DFT results

Ru(0001) + (2×2)-O_hcp at θ = 1/4, reaction RuCp2 → Ru(C5H5)* + C5H5* (RuCp2 = bis(cyclopentadienyl)ruthenium), A = 1.01 nm² per cell / RPBE//r2SCAN+rVV10 (remark: not checked against measurements) / reaction energy (from the separated reactants to the adsorbed products, with the surface annealed): 1.34 eV